Computed values

crystal; symmetry; functional; lattice parameter a [Å]; lattice parameter c [Å]; mass density [g cm⁻³]; mean distance to the closest neighbouring atom [Å]; average nearest-neighbor distance around Fe (CN = 12) [Å]
Fe2Co3Pt3; P-4m2; PBE; 3.743; 7.487; 13.84; 2.605; 2.647